[r2SCAN+rVV10] α-In2Se3-type Ga2Se3 monolayer, at -1% biaxial strain, uniform polarization reversal at fixed lattice, starting with the fourfold metal below and sixfold above, s is the path length over all atoms (remark: not checked against measurements): ΔV at s = 2.23 Å (vacuum above minus vacuum below) = 0.00 V